Simulation summary

amorphous Sn22.2Zn10.5Mg6.2O61.1 was studied in r2SCAN+rVV10 (remark: a learned potential made the glass), where its mean Born charge of Mg equals 2.12 e, its mean Born charge of O equals -2.04 e, its mean Born charge of Sn equals 3.98 e and its mean Born charge of Zn equals 2.18 e.
Within r2SCAN+rVV10, amorphous Zn17.1In15.8Sn8.8O58.3 (remark: a learned potential made the glass) is found to have a mean Born charge of In of 3.26 e, a mean Born charge of O of -2.12 e, a mean Born charge of Sn of 3.99 e and a mean Born charge of Zn of 2.18 e.
amorphous Si35B6.7O15.2N43.2 was studied in r2SCAN+rVV10 (remark: a learned potential made the glass), where its mean Born charge of B equals 2.15 e, its mean Born charge of N equals -2.29 e, its mean Born charge of O equals -1.96 e and its mean Born charge of Si equals 3.28 e.
amorphous Al29.9Hf8.4O61.7 was studied in r2SCAN+rVV10 (remark: a learned potential made the glass), where its mean Born charge of Al equals 2.85 e, its mean Born charge of Hf equals 4.54 e and its mean Born charge of O equals -2.01 e.
Within r2SCAN+rVV10, amorphous Hf37O40.9N22 (remark: a learned potential made the glass) is found to have a mean Born charge of Hf of 4.91 e, a mean Born charge of N of -3.25 e and a mean Born charge of O of -2.69 e.
amorphous GeSiTe (atomic ratio Ge:Si:Te = 32:29:39) was studied in r2SCAN+rVV10 (remark: a learned potential made the glass), where its mean Born charge of Ge equals 1.13 e, its mean Born charge of Si equals 0.75 e and its mean Born charge of Te equals -1.50 e.
amorphous In34.4Sn4.7O60.9 was studied in r2SCAN+rVV10 (remark: a learned potential made the glass), where its mean Born charge of In equals 3.26 e, its mean Born charge of O equals -2.15 e and its mean Born charge of Sn equals 4.04 e.
Within r2SCAN+rVV10, amorphous Si60La24B16 oxynitride with 45% N (remark: a learned potential made the glass) is found to have a mean Born charge of B of 1.99 e, a mean Born charge of La of 3.99 e, a mean Born charge of N of -2.37 e, a mean Born charge of O of -2.04 e and a mean Born charge of Si of 3.22 e.
amorphous Al38Nb11Te51 oxide was studied in r2SCAN+rVV10 (remark: a learned potential made the glass), where its mean Born charge of Al equals 3.12 e, its mean Born charge of Nb equals 5.58 e, its mean Born charge of O equals -2.06 e and its mean Born charge of Te equals 3.96 e.
amorphous Al20P8.6Si4.6La2.5O64.3 was studied in r2SCAN+rVV10 (remark: a learned potential made the glass), where its mean Born charge of Al equals 2.81 e, its mean Born charge of La equals 3.92 e, its mean Born charge of O equals -1.73 e, its mean Born charge of P equals 3.57 e and its mean Born charge of Si equals 3.17 e.
amorphous Ti15.9Ta9.5Zr6.3O68.3 was studied in r2SCAN+rVV10 (remark: a learned potential made the glass), where its mean Born charge of O equals -2.56 e, its mean Born charge of Ta equals 6.17 e, its mean Born charge of Ti equals 5.07 e and its mean Born charge of Zr equals 5.56 e.
amorphous Si25.3Al6.2Mg5.4B4.6O31.6N26.9 was studied in r2SCAN+rVV10 (remark: a learned potential made the glass), where its mean Born charge of Al equals 2.71 e, its mean Born charge of B equals 2.03 e, its mean Born charge of Mg equals 2.08 e, its mean Born charge of N equals -2.17 e, its mean Born charge of O equals -1.87 e and its mean Born charge of Si equals 3.18 e.